- Ni₅O₈ (C2/m, #12): PET-OMat-S (machine-learned potential) (remark: not the ground state) bulk modulus 112 GPa